First-principles data

wurtzite AlN with 16.7% Ca and 16.7% Si on the cation sublattice ((0001) film at 0% biaxial strain, one quasi-random Al32Ca8Si8N48 cell, uniform polarization reversal through the layered hexagonal structure) was studied in r²SCAN+rVV10, where its transition-state volume per cation equals 20.64 Å^3, its c/a at the transition state equals 1.481 and its theoretical band-gap energy (at the transition state) equals 3.02 eV. Within r²SCAN+rVV10, rocksalt-structured ZnO with substitutional Mn at a cation fraction of 33.3% (stress-free, one quasi-random Zn32Mn16O48 cell) is found to have a unit-cell volume per cation site of 20.05 Å^3 and a net spin magnetization per simulation cell (FM initial moments) of 80 μB. Within r²SCAN+rVV10, Ce-alloyed polar Pca2₁ HfO$_{2}$ with Ce on 12.5% of cation sites (clamped to the polar phase's (111) plane at 0% biaxial strain, in its own lowest orientation, one quasi-random Hf28Ce4O64 cell) is found to have a unit-cell volume per cation site of 34.18 Å^3 and a σ$_{∥}$ (mean in-plane stress, tensile positive) of 0.4 GPa. Ca-doped wurtzite ZnO with Ca on 25% of cation sites ((0001) film at +3% biaxial strain, one quasi-random Zn36Ca12O48 cell, uniform polarization reversal through the layered hexagonal structure) was studied in r²SCAN+rVV10, where its transition-state volume per cation equals 24.29 Å^3, its c/a at the transition state equals 1.341 and its theoretical band-gap energy (at the transition state) equals 2.01 eV. the antipolar Pbca phase of Hf$_{0.75}$Zr$_{0.25}$O$_{2}$ with Ba substituted on 3.12% of the cation sites and 1.56% of the O sites vacant for charge compensation (stress-free, one quasi-random Hf23Zr8BaO63 cell) was studied in r²SCAN+rVV10, where its unit-cell volume per cation site equals 33.46 Å^3. tetragonal P42/nmc Hf$_{0.5}$Zr$_{0.5}$O$_{2}$ with Ca and Ta substituting 3.12% and 6.25% of the cations, respectively (stress-free, one quasi-random Zr15Hf14Ta2CaO64 cell) was studied in r²SCAN+rVV10 (remark: the tetragonal cell is distorted, and is tetragonal only on average), where its unit-cell volume per cation site equals 33.43 Å^3. Within r²SCAN+rVV10, the polar Pca2₁ phase of HfO$_{2}$ with 6.25 cat.% Tb and compensating vacancies on 1.56% of O sites (stress-free, one quasi-random Hf30Tb2O63 cell, uniform polarization reversal with the polar and spacer layers swapping roles) (remark: another path to the same state is lower; 4f levels left out) is found to have a transition-state volume per cation of 35.58 Å^3 and a theoretical band-gap energy (at the transition state) of 3.96 eV. Within r²SCAN+rVV10, polar orthorhombic (Pca21) ZrO2 with Ga on 6.25% of the cation sites and compensating vacancies on 1.56% of the O sites ((001) film at -2% biaxial strain, one quasi-random Zr30Ga2O63 cell, lowest unconstrained path found for polarization reversal in 32 formula units) is found to have a transition-state volume per cation of 32.85 Å^3 and a theoretical band-gap energy (at the transition state) of 3.80 eV. Within r²SCAN+rVV10, (Zn, Si) co-doped layered hexagonal AlN with 16.7% Zn and 16.7% Si on the cation sites, layers held flat (clamped to the wurtzite phase's (0001) plane at +1% biaxial strain, one quasi-random Al32Zn8Si8N48 cell) is found to have a unit-cell volume per cation site of 19.06 Å^3, a c/a axial ratio of 1.437 and a σ$_{∥}$ (mean in-plane stress, tensile positive) of -22.2 GPa. Within r²SCAN+rVV10, layered hexagonal (held flat) AlN with Mg on 16.7% of the cation sites and Si on 16.7% of the cation sites (clamped to the wurtzite phase's (0001) plane at -2% biaxial strain, one quasi-random Al32Mg8Si8N48 cell) is found to have a unit-cell volume per cation site of 18.96 Å^3, a c/a axial ratio of 1.537 and a σ$_{∥}$ (mean in-plane stress, tensile positive) of -39.9 GPa. Within r²SCAN+rVV10, Ca-doped wurtzite Zn$_{0.67}$Mg$_{0.33}$O with Ca on 16.7% of cation sites (stress-free, one quasi-random Zn24Mg16Ca8O48 cell, lowest unconstrained path found for polarization reversal in 48 formula units) is found to have a transition-state volume per cation of 24.08 Å^3, a c/a at the transition state of 1.327 and a theoretical band-gap energy (at the transition state) of 2.37 eV. polar o-phase ZrO$_{2}$ (Pca21, No. 29) with anion-site fractions of 3.12% N and 3.12% Cl (stress-free, Zr32O60N2Cl2 cell, uniform polarization reversal through the tetragonal structure) was studied in r²SCAN+rVV10, where its transition-state volume per cation equals 34.70 Å^3 and its theoretical band-gap energy (at the transition state) equals 3.96 eV. Within r²SCAN+rVV10, polar orthorhombic ZrO$_{2}$ (Pca2₁) with N on 3.12% of anion sites, charge-compensated by vacancies on 1.56% of O sites ((001) film at +2% biaxial strain, Zr32O61N2 cell, lowest unconstrained path found for polarization reversal in 32 formula units) is found to have a transition-state volume per cation of 35.20 Å^3 and a theoretical band-gap energy (at the transition state) of 3.64 eV. Within r²SCAN+rVV10, layered hexagonal (held flat) ZnO with Na on 16.7% of the cation sites and Ga on 16.7% of the cation sites (stress-free, one quasi-random Zn32Na8Ga8O48 cell) is found to have a unit-cell volume per cation site of 22.88 Å^3 and a c/a axial ratio of 1.263. Within r²SCAN+rVV10, monoclinic (P21/c) HfO2 with Be on 3.12% of the cation sites and compensating vacancies on 1.56% of the O sites (clamped to the polar phase's (111) plane at -2% biaxial strain, in its own lowest orientation, one quasi-random Hf31BeO63 cell) (remark: the monoclinic phase is strongly distorted) is found to have a unit-cell volume per cation site of 33.98 Å^3 and a σ$_{∥}$ (mean in-plane stress, tensile positive) of -2.4 GPa. Within r²SCAN+rVV10, polar orthorhombic (Pca21) ZrO2 with Nd on 6.25% of the cation sites and compensating vacancies on 1.56% of the O sites ((001) film at -2% biaxial strain, one quasi-random Zr30Nd2O63 cell) is found to have a unit-cell volume per cation site of 33.55 Å^3, an average polar anion displacement relative to the fluorite structure of 0.291 angstrom and a σ$_{∥}$ (mean in-plane stress, tensile positive) of -9.0 GPa.